With r²SCAN on HSE06 geometries, we obtain for a Ti$_\text{Al}$-Zr$_\text{Al}$ pair in wurtzite aluminum nitride (space group P6$_3$mc, hexagonal) (charge 0, spin 1, about Cs symmetry, nucleus: Al with 4 N at 1.88 to 1.92 Å, 3.0 Å from the atom with the most spin) (remark: the ground state is unsure) a ²⁷Al nuclear quadrupole coupling constant (NQCC) of 4.03 MHz and a Voronoi spin population of the atom of 0.010 electrons.
Calculations on Hf on Al's site next to Mg on Al's site in θ-Al2O3 (space group C2/m) (charge -1, spin 1/2, on the Al site with 6 O at a mean 1.93 Å and the Al site with 6 O at a mean 1.93 Å, about C1 symmetry, nucleus: Al with 4 O at 1.75 to 1.80 Å, 3.01 Å from the atom with the most spin) with HSE yield a ²⁷Al nuclear quadrupole coupling constant (NQCC) of -5.63 MHz, a nuclear quadrupole coupling asymmetry η of 0.78, a Voronoi spin population of the atom of 0.093 electrons, a site-projected net spin of s character (PAW sphere) of 0.002 electrons, an atomic p spin population ρ$_p$ (PAW sphere) of 0.010 electrons and a d-projected spin magnetization within the atom's PAW sphere of 0.011 electrons.